Calculated properties

## Ru2Al3 (I4/mmm), F at a vacancy of Ru near Ru on Al's site, replacing one 2a Al atom
RPBE results
remark: not checked against measurements
formation energy relative to that of off-center F on Al's site, at the 2a Al site: -1.72 eV